Relaxed structures from a DFT study of the reaction O-H* + Ti(OEt)4 → O-Ti(OEt)3* + EtOH (first ligand exchange) on hydroxylated α-Al2O3(0001), with 15.3 bridging OH per nm²

They can include metastable forms, forms that only their symmetry keeps from distorting, and reference structures, such as a clean host or a free molecule. Many lattices were held, and may come from another functional. Learned potentials proposed many of the starting structures, and made any amorphous part.

A slab (49 Al, 6 C, 35 H, 87 O and 1 Ti atoms), relaxed in r2SCAN+rVV10 with the first 35 atoms held:
178
Lattice="12.5758 0 0 -6.2879 10.891 0 0 0 27.5" pbc="T T F"
Al 0.001 0 6
Al 8.085 1.556 6
Al 3.594 3.112 6
Al -0.897 4.668 6
Al 7.187 6.224 6
Al 2.696 7.78 6
Al -1.796 9.335 6
O 11.002 0.59 6.137
O 1.299 1.069 6.137
O 3.871 1.453 6.137
O 6.511 2.146 6.137
O 9.383 2.625 6.137
O -0.621 3.009 6.137
O 2.019 3.702 6.137
O 4.892 4.181 6.137
O 7.464 4.565 6.137
O -2.472 5.258 6.137
O 0.401 5.737 6.137
O 2.972 6.121 6.137
O 5.612 6.814 6.137
O -4.091 7.293 6.137
O -1.519 7.677 6.137
O 1.121 8.369 6.137
O 3.994 8.848 6.137
O 6.565 9.233 6.137
O -3.37 9.925 6.137
O -0.498 10.404 6.137
O 2.074 10.789 6.137
Al 5.391 1.038 7.002
Al 0.899 2.594 7.002
Al 8.984 4.149 7.002
Al 4.492 5.705 7.002
Al 0.001 7.261 7.002
Al -4.49 8.817 7.002
Al 3.594 10.373 7.002
Al 2.695 0.523 7.276
Al 10.779 2.076 7.279
Al 6.289 3.631 7.28
Al 1.798 5.187 7.281
Al -2.695 6.74 7.28
Al 5.389 8.297 7.28
Al 0.901 9.854 7.279
O 4.279 0.065 8.27
O 6.792 0.556 8.275
O 9.603 0.928 8.278
O -0.219 1.625 8.276
O 2.295 2.119 8.273
O 5.112 2.488 8.271
O 7.873 3.177 8.279
O 10.38 3.673 8.276
O 0.612 4.048 8.277
O 3.376 4.735 8.279
O 5.889 5.225 8.277
O 8.698 5.6 8.281
O -1.117 6.294 8.284
O 1.395 6.783 8.279
O 4.209 7.155 8.278
O 6.971 7.845 8.284
O -3.095 8.337 8.278
O -0.284 8.71 8.281
O 2.482 9.399 8.282
O 4.995 9.89 8.281
O -4.777 10.265 8.278
Al -0.002 0.002 9.147
Al -1.797 9.338 9.134
Al 8.093 1.553 9.151
Al 3.6 3.117 9.159
Al -0.902 4.669 9.155
Al 7.183 6.218 9.154
Al 2.698 7.774 9.154
Al 5.404 1.043 9.593
Al 0.891 2.609 9.601
Al 8.979 4.146 9.612
Al 4.487 5.696 9.615
Al -0.005 7.262 9.613
Al -4.494 8.808 9.601
Al 3.596 10.367 9.613
O 1.104 0.963 10.439
O 3.875 1.677 10.416
O -3.188 9.835 10.447
O 8.366 0.116 10.463
O 11.197 0.464 10.469
O 6.708 2.026 10.455
O 9.208 2.513 10.461
O -0.625 3.24 10.457
O 2.2 3.584 10.466
O 4.696 4.066 10.463
O 7.455 4.776 10.465
O -2.293 5.147 10.47
O 0.209 5.635 10.467
O 2.968 6.346 10.46
O 5.795 6.694 10.468
O 8.29 7.184 10.475
O -1.54 7.906 10.471
O 1.303 8.258 10.469
O 3.814 8.742 10.473
O 6.586 9.447 10.488
O -0.683 10.299 10.459
Al 2.701 0.578 11.283
Al 10.796 2.069 11.385
Al 6.272 3.602 11.405
Al 1.802 5.183 11.387
Al -2.71 6.737 11.401
Al 5.398 8.287 11.401
Al 0.906 9.85 11.392
Al 0.009 0.01 11.722
Al 8.078 1.571 11.714
Al -0.922 4.7 11.727
Al 7.141 6.187 11.721
Al 2.675 7.797 11.726
Al -1.806 9.354 11.684
Al 3.546 3.103 11.76
O 5.117 2.639 12.516
O 4.109 0.008 12.59
O 6.936 0.445 12.595
H 4.87 0.627 12.574
O 9.619 1.092 12.568
O -0.391 1.542 12.589
O 2.506 1.915 12.627
H 0.362 2.16 12.62
O 7.673 3.086 12.618
O -2.036 3.551 12.61
H 8.425 3.703 12.642
O 0.621 4.213 12.561
O 3.154 4.644 12.625
O 6.011 5.077 12.598
O 8.702 5.78 12.567
O -1.351 6.23 12.62
O 1.546 6.667 12.604
O 4.217 7.332 12.569
O -3.04 8.317 12.578
O -0.296 8.88 12.565
O 2.268 9.32 12.627
O 5.208 9.768 12.634
O -4.684 10.542 12.631
H 3.932 5.228 12.659
H -0.607 6.856 12.671
O 6.739 7.689 12.659
H 7.594 8.133 12.719
H -4.311 9.644 12.688
H 3.011 9.948 12.661
H 7.29 0.173 13.446
H -1.647 3.273 13.445
H 1.932 6.382 13.438
H 9.759 1.371 13.475
H 5.134 2.572 13.481
H 0.826 4.442 13.468
H 6.309 4.774 13.459
H 8.907 5.963 13.485
H 4.384 7.565 13.483
H -2.849 8.327 13.528
H -0.164 9.123 13.483
H 5.601 9.492 13.467
Ti 2.755 0.794 14.158
H 0.123 2.866 14.844
H 11.404 0.733 14.935
O 4.249 1.599 14.928
H 6.872 2.201 14.866
O -3.25 9.935 14.881
H 5.587 0.052 15.17
O 1.397 1.316 15.22
H 7.548 7.962 15.274
H 6.743 9.523 15.52
C 0.324 2.11 15.619
C 5.272 0.981 15.675
C 6.453 1.919 15.838
C 11.653 1.275 15.852
C 7.465 8.82 15.949
H 10.809 1.915 16.133
C -3.771 9.513 16.122
H 7.241 1.442 16.43
H 6.144 2.831 16.358
H 0.601 2.648 16.538
H -3.049 8.821 16.584
H 11.816 0.553 16.656
H 4.881 0.683 16.659
H -3.886 10.366 16.809
H 7.075 8.47 16.91

A slab (49 Al, 6 C, 35 H, 87 O and 1 Ti atoms), relaxed in r2SCAN+rVV10 with the first 35 atoms held:
178
Lattice="12.5758 0 0 -6.2879 10.891 0 0 0 27.5" pbc="T T F"
Al 0.001 0 6
Al 8.085 1.556 6
Al 3.594 3.112 6
Al -0.897 4.668 6
Al 7.187 6.224 6
Al 2.696 7.78 6
Al -1.796 9.335 6
O 11.002 0.59 6.137
O 1.299 1.069 6.137
O 3.871 1.453 6.137
O 6.511 2.146 6.137
O 9.383 2.625 6.137
O -0.621 3.009 6.137
O 2.019 3.702 6.137
O 4.892 4.181 6.137
O 7.464 4.565 6.137
O -2.472 5.258 6.137
O 0.401 5.737 6.137
O 2.972 6.121 6.137
O 5.612 6.814 6.137
O -4.091 7.293 6.137
O -1.519 7.677 6.137
O 1.121 8.369 6.137
O 3.994 8.848 6.137
O 6.565 9.233 6.137
O -3.37 9.925 6.137
O -0.498 10.404 6.137
O 2.074 10.789 6.137
Al 5.391 1.038 7.002
Al 0.899 2.594 7.002
Al 8.984 4.149 7.002
Al 4.492 5.705 7.002
Al 0.001 7.261 7.002
Al -4.49 8.817 7.002
Al 3.594 10.373 7.002
Al 2.697 0.519 7.277
Al 10.779 2.076 7.277
Al 6.289 3.632 7.278
Al 1.796 5.189 7.281
Al -2.693 6.742 7.279
Al 5.39 8.297 7.28
Al 0.899 9.853 7.281
O 4.276 0.067 8.283
O 6.789 0.558 8.277
O 9.6 0.93 8.28
O -0.217 1.62 8.275
O 2.296 2.113 8.276
O 5.105 2.485 8.277
O 7.867 3.179 8.275
O 10.38 3.67 8.272
O 0.615 4.041 8.279
O 3.377 4.735 8.278
O 5.89 5.23 8.274
O 8.699 5.601 8.273
O -1.111 6.29 8.278
O 1.398 6.782 8.279
O 4.209 7.157 8.281
O 6.971 7.848 8.279
O -3.092 8.339 8.275
O -0.279 8.711 8.277
O 2.481 9.401 8.285
O 4.99 9.896 8.281
O -4.773 10.27 8.278
Al 0.001 0.002 9.136
Al 8.085 1.557 9.143
Al 3.593 3.113 9.141
Al 7.188 6.222 9.15
Al -0.901 4.668 9.155
Al 2.695 7.776 9.163
Al -1.789 9.329 9.151
Al 5.386 1.036 9.608
Al 0.897 2.604 9.607
Al 8.985 4.158 9.602
Al 4.487 5.712 9.609
Al 0.001 7.254 9.614
Al -4.489 8.811 9.604
Al 3.591 10.37 9.614
O 9.186 2.516 10.445
O -0.63 3.213 10.448
O 4.724 4.073 10.445
O -2.279 5.144 10.45
O 8.365 0.119 10.471
O 11.184 0.484 10.487
O 1.105 0.979 10.467
O 3.862 1.68 10.471
O 6.694 2.032 10.459
O 2.213 3.583 10.464
O 7.469 4.793 10.456
O 0.217 5.616 10.462
O 2.967 6.345 10.464
O 5.8 6.704 10.467
O 8.304 7.186 10.46
O -1.518 7.904 10.458
O 1.305 8.253 10.474
O 3.807 8.745 10.475
O 6.564 9.459 10.452
O -3.188 9.813 10.459
O -0.684 10.299 10.464
Al 2.69 0.506 11.365
Al 10.756 2.099 11.359
Al 6.308 3.636 11.379
Al 1.786 5.167 11.413
Al -2.676 6.732 11.385
Al 5.388 8.297 11.388
Al 0.899 9.845 11.394
Al 8.056 1.567 11.704
Al 3.612 3.158 11.694
Al -0.888 4.666 11.731
Al 7.175 6.253 11.717
Al 2.664 7.777 11.741
Al -1.823 9.362 11.723
Al -6.275 10.889 11.687
O 4.068 0.023 12.599
O 6.937 0.443 12.603
H 4.843 0.614 12.609
O 9.591 1.144 12.624
O 5.131 2.66 12.555
O 7.677 3.098 12.61
O 10.516 3.553 12.557
H 8.435 3.712 12.617
O 0.639 4.175 12.597
O 3.207 4.673 12.574
O 6.056 5.114 12.602
H 3.935 5.317 12.601
O 8.712 5.773 12.564
O -1.314 6.198 12.606
O 1.527 6.643 12.601
O 4.223 7.329 12.567
O 6.773 7.779 12.618
O -2.944 8.224 12.598
O -0.285 8.89 12.568
O 2.264 9.307 12.637
O 5.173 9.793 12.63
O -4.752 10.497 12.571
O -0.4 1.531 12.661
O 2.473 2.08 12.681
H -0.548 6.797 12.652
H 7.534 8.389 12.651
H 3.023 9.913 12.688
H 7.324 0.166 13.438
H 11.648 1.202 13.402
H 2.933 1.611 13.4
H 6.457 4.829 13.429
H -2.574 7.964 13.446
H 5.619 9.456 13.415
H 1.585 0.019 13.464
H 9.577 1.639 13.45
H 5.288 2.915 13.465
H -1.748 3.378 13.471
H 8.877 6.046 13.467
H 1.782 6.284 13.458
H 4.381 7.544 13.487
H -0.111 9.119 13.482
Ti 0.881 2.888 13.917
O 1.435 1.174 14.741
O -0.783 2.932 14.828
H 4.361 4.628 14.907
O 1.833 3.856 15.115
H -2.163 5.201 15.155
H -0.456 5.546 15.425
H -4.847 9.51 15.502
C 3.94 4.682 15.914
C -1.334 5.057 15.853
H -0.105 0.554 15.967
C 0.992 0.679 15.976
H 3.232 2.633 15.981
C -1.065 3.578 16.057
C 2.832 3.656 16.076
H 3.547 5.693 16.055
C -4.623 10.244 16.283
H -3.536 10.37 16.32
H 10.635 3.088 16.506
H -0.222 3.442 16.748
H 4.731 4.513 16.651
H 1.208 1.4 16.783
H -1.583 5.537 16.804
H 2.39 3.738 17.081
H -4.962 9.843 17.243

A slab (49 Al, 6 C, 35 H, 87 O and 1 Ti atoms), relaxed in r2SCAN+rVV10 with the first 35 atoms held:
178
Lattice="12.5758 0 0 -6.2879 10.891 0 0 0 27.5" pbc="T T F"
Al 0.001 0 6
Al 8.085 1.556 6
Al 3.594 3.112 6
Al -0.897 4.668 6
Al 7.187 6.224 6
Al 2.696 7.78 6
Al -1.796 9.335 6
O 11.002 0.59 6.137
O 1.299 1.069 6.137
O 3.871 1.453 6.137
O 6.511 2.146 6.137
O 9.383 2.625 6.137
O -0.621 3.009 6.137
O 2.019 3.702 6.137
O 4.892 4.181 6.137
O 7.464 4.565 6.137
O -2.472 5.258 6.137
O 0.401 5.737 6.137
O 2.972 6.121 6.137
O 5.612 6.814 6.137
O -4.091 7.293 6.137
O -1.519 7.677 6.137
O 1.121 8.369 6.137
O 3.994 8.848 6.137
O 6.565 9.233 6.137
O -3.37 9.925 6.137
O -0.498 10.404 6.137
O 2.074 10.788 6.137
Al 5.39 1.038 7.002
Al 0.899 2.594 7.002
Al 8.984 4.149 7.002
Al 4.492 5.705 7.002
Al 0.001 7.261 7.002
Al -4.49 8.817 7.002
Al 3.594 10.373 7.002
Al 2.695 0.517 7.278
Al 10.781 2.074 7.28
Al 6.289 3.633 7.278
Al 1.797 5.188 7.278
Al -2.694 6.742 7.278
Al 5.389 8.299 7.281
Al 0.9 9.853 7.28
O 4.278 0.066 8.28
O 6.787 0.565 8.286
O 9.596 0.933 8.282
O -0.215 1.619 8.281
O 2.299 2.11 8.276
O 5.108 2.487 8.276
O 7.865 3.179 8.283
O 10.38 3.669 8.277
O 0.617 4.039 8.277
O 3.378 4.734 8.273
O 5.887 5.225 8.276
O 8.701 5.599 8.275
O -1.112 6.288 8.278
O 1.4 6.782 8.278
O 4.205 7.155 8.279
O 6.974 7.848 8.276
O -3.09 8.339 8.273
O -0.28 8.712 8.277
O 2.476 9.406 8.283
O 4.989 9.895 8.278
O -4.773 10.267 8.278
Al 3.595 3.115 9.127
Al -0.894 4.662 9.15
Al 7.185 6.224 9.145
Al -1.793 9.331 9.143
Al 8.088 1.561 9.153
Al 2.697 7.779 9.163
Al 6.287 10.886 9.157
Al 5.395 1.038 9.607
Al 0.894 2.585 9.609
Al 8.98 4.155 9.606
Al 4.491 5.712 9.613
Al 0.008 7.252 9.606
Al -4.496 8.819 9.605
Al 3.586 10.374 9.613
O 5.806 6.72 10.447
O 8.345 0.136 10.473
O 11.18 0.479 10.47
O 1.113 0.957 10.465
O 3.88 1.66 10.467
O 6.665 2.054 10.501
O 9.189 2.524 10.463
O -0.622 3.224 10.461
O 2.21 3.586 10.45
O 4.701 4.068 10.461
O 7.466 4.805 10.452
O -2.28 5.138 10.46
O 0.216 5.621 10.459
O 2.968 6.326 10.466
O 8.318 7.19 10.451
O -1.515 7.892 10.455
O 1.309 8.248 10.466
O 3.795 8.746 10.461
O 6.563 9.461 10.46
O -3.184 9.803 10.465
O -0.684 10.295 10.466
Al 2.695 0.497 11.392
Al 10.777 2.068 11.391
Al 6.286 3.699 11.411
Al 1.798 5.174 11.393
Al -2.677 6.724 11.379
Al 5.383 8.305 11.399
Al 0.903 9.843 11.372
Al 12.552 0.012 11.731
Al 8.056 1.605 11.716
Al 3.573 3.091 11.657
Al -0.911 4.673 11.717
Al 7.204 6.286 11.706
Al 2.691 7.784 11.747
Al -1.822 9.315 11.706
O 6.034 5.204 12.535
O 8.727 5.754 12.547
H 4.921 0.408 12.628
O 6.875 0.501 12.628
O 9.578 1.112 12.576
O -0.426 1.537 12.63
O 2.458 1.968 12.572
H 0.324 2.159 12.642
O 7.639 3.119 12.617
O -2.039 3.549 12.611
O 0.622 4.206 12.566
O 3.186 4.589 12.634
O -1.304 6.201 12.62
H 4.482 6.439 12.612
O 1.561 6.643 12.6
H -0.537 6.801 12.625
O 4.236 7.378 12.599
O 6.793 7.796 12.602
O -2.934 8.195 12.605
H 7.526 8.436 12.63
O -0.267 8.885 12.552
O 2.254 9.335 12.614
O 5.114 9.784 12.584
O -4.764 10.426 12.573
O -2.213 10.829 12.629
O 5.058 2.879 12.742
H 8.372 3.756 12.674
H 3.025 9.93 12.653
H 5.474 2.054 13.02
H 7.279 0.195 13.448
H -1.624 3.268 13.432
H -2.54 7.906 13.432
H 5.379 9.422 13.434
H 9.742 1.402 13.475
H 2.778 1.766 13.464
H 0.802 4.496 13.467
H 6.139 4.983 13.468
H 8.9 5.973 13.463
H 1.808 6.401 13.502
H -0.077 9.071 13.472
H -4.619 10.704 13.479
Ti 3.612 4.187 14.354
H 7.182 6.673 14.935
H 4.777 7.143 14.98
O 3.48 2.508 15.12
O 2.111 4.996 15.057
O 4.978 5.101 15.116
H -2.604 10.722 15.069
H 5.359 1.66 15.216
H -0.547 4.933 15.273
H 0.078 3.268 15.375
C 5.183 6.394 15.671
C 4.429 1.711 15.803
C -0.005 4.223 15.906
C 6.661 6.64 15.895
C 3.881 0.316 16.029
C 1.376 4.754 16.244
H 6.807 7.609 16.384
H 7.095 5.861 16.527
H 2.955 0.358 16.61
H 4.631 6.454 16.618
H -1.683 10.6 16.582
H 4.682 2.189 16.76
H -0.587 4.06 16.817
H 1.3 5.697 16.8
H 1.914 4.033 16.875
